DFT results

[r2SCAN+U] Cr4WF12 (I4/mmm): volume per atom = 15.0 Å^3/atom
[r²SCAN] Ti4HfSe8 (No. 166): volume per atom = 21.8 Å^3/atom
[r²SCAN] Ba2Ir5B4 (Fmmm): volume per atom = 15.2 Å^3/atom
[r2SCAN+rVV10] TiCuPSe5 (No. 2): volume per atom = 23.9 Å^3/atom
[r²SCAN] Pd2LaP (No. 63): volume per atom = 19.7 Å^3/atom
[r²SCAN] ZnY3Si2 (No. 62): volume per atom = 22.7 Å^3/atom
[r2SCAN+rVV10] InAgLa2Se5 (No. 62): volume per atom = 25.2 Å^3/atom
[r2SCAN+rVV10] C26H34N8NiO6S2 (No. 2): volume per atom = 9.4 Å^3/atom